formula & symmetry & system & functional & eQV_zz/h for ⁴³Ca [MHz] & net spin within the atom's Voronoi cell [electrons] \\
\hline
wurtzite GaN & P63mc & (Ca_Ga–Fe_Ga) defect complex, charge -1, spin 5/2, about Cs symmetry, nucleus: Ca with 4 N at 2.22 to 2.24 Å, part of the defect, 3.17 Å from the atom with the most spin & PBEsol on HSE06 geometries & -0.32 & 0.021 \\